Calculated properties

Formula  Space group  System  Functional  Remark  Result
theta-aluminum oxide  -  aluminum-site vacancy next to hafnium incorporated on the aluminum sublattice, charge +1, spin 3/2, on the Al site with 4 O at a mean 1.77 Å and the Al site with 4 O at a mean 1.77 Å, about Cs symmetry, nucleus: O with 1 Al at 1.81 Å and 1 Hf at 1.98 Å, 2.92 Å from the atom with the most spin  DD-PBE0 on HSE06 geometries  the ground state is unsure  isotropic ¹⁷O hyperfine coupling a -24.8 MHz; axial ¹⁷O hyperfine coupling b (A∥ = a + 2b) -38.9 MHz; quadrupole coupling eQVzz/h of ¹⁷O -14.0 MHz; net spin on the atom (in its Voronoi cell) 0.761 electrons
monoclinic ZrO2  P21/c  Sc on Zr's site, charge +1, spin 1, about C1 symmetry, nucleus: O with 2 Zr at 2.04 to 2.08 Å and 1 Sc at 2.17 Å, 2.57 Å from the atom with the most spin  PBEsol on HSE06 geometries  a lower, rearranged state exists  isotropic ¹⁷O hyperfine coupling a -6.03 MHz; axial ¹⁷O hyperfine coupling b (A∥ = a + 2b) -11.6 MHz; quadrupole coupling eQVzz/h of ¹⁷O -2.71 MHz; net spin on the atom (in its Voronoi cell) 0.156 electrons
hafnia  Pca2_1, no. 29  hydrogen interstitial next to magnesium incorporated on the hafnium sublattice, charge 0, spin 1/2, about C1 symmetry, nucleus: O with 2 Hf at 2.00 to 2.09 Å and 1 Mg at 2.13 Å, 2.64 Å from the atom with the most spin  hybrid DFT (HSE06)  this charge is never the stable one; the electron may be partly the host's own  isotropic ¹⁷O hyperfine coupling a -8.53 MHz; axial ¹⁷O hyperfine coupling b (A∥ = a + 2b) -7.92 MHz; quadrupole coupling eQVzz/h of ¹⁷O -1.08 MHz; field-gradient asymmetry η 0.78; net spin on the atom (in its Voronoi cell) 0.044 electrons; net s spin on the atom (in its PAW sphere) 0.001 electrons
ordered Hf0.5Zr0.5O2  Pc, no. 7  nitrogen incorporated on the oxygen sublattice next to aluminum incorporated on the hafnium sublattice, polar orthorhombic phase, Hf and Zr in alternate (001) planes, charge -1, spin 1/2, on the O site with 2 Hf and 1 Zr at a mean 2.11 Å, about C1 symmetry, nucleus: O with 1 Hf at 2.02 Å and 2 Zr at 2.02 to 2.12 Å, 2.9 Å from the atom with the most spin  PBEsol on HSE06 geometries  this charge is never the stable one  isotropic ¹⁷O hyperfine coupling a -5.72 MHz; axial ¹⁷O hyperfine coupling b (A∥ = a + 2b) -3.15 MHz; quadrupole coupling eQVzz/h of ¹⁷O -1.03 MHz; net spin on the atom (in its Voronoi cell) 0.020 electrons
HfSiO4  I41/amd  Si on Hf's site next to Si on Hf's site, charge +2, spin 1, about C1 symmetry, nucleus: O with 1 Si at 1.59 Å and 1 Hf at 2.08 Å, 3.07 Å from the atom with the most spin  PBEsol on HSE06 geometries  -  isotropic ¹⁷O hyperfine coupling a -13.7 MHz; axial ¹⁷O hyperfine coupling b (A∥ = a + 2b) 0.83 MHz; quadrupole coupling eQVzz/h of ¹⁷O -2.66 MHz; net spin on the atom (in its Voronoi cell) 0.082 electrons
β-gallium(III) oxide  C2/m, no. 12  niobium incorporated on the gallium sublattice, charge +1, spin 1/2, on the Ga site with 6 O at a mean 2.00 Å, about Cs symmetry, nucleus: O with 2 Ga at 1.88 Å and 1 Nb at 1.97 Å, 1.97 Å from the atom with the most spin  hybrid DFT (HSE06)  -  isotropic ¹⁷O hyperfine coupling a 2.92 MHz; axial ¹⁷O hyperfine coupling b (A∥ = a + 2b) 1.14 MHz; quadrupole coupling eQVzz/h of ¹⁷O 4.30 MHz; field-gradient asymmetry η 0.60; net spin on the atom (in its Voronoi cell) -0.002 electrons; net s spin on the atom (in its PAW sphere) -0.001 electrons
MgO  Fm-3m  Ga on Mg's site next to Ga on Mg's site, charge +1, spin 1/2, about C2v symmetry, nucleus: O with 5 Mg at 2.08 to 2.12 Å and 1 Ga at 2.16 Å, 2.16 Å from the atom with the most spin, mean of 2 alike  PBEsol on HSE06 geometries  this charge is never the stable one  isotropic ¹⁷O hyperfine coupling a -107 MHz; axial ¹⁷O hyperfine coupling b (A∥ = a + 2b) -8.93 MHz; quadrupole coupling eQVzz/h of ¹⁷O -1.66 MHz; net spin on the atom (in its Voronoi cell) 0.068 electrons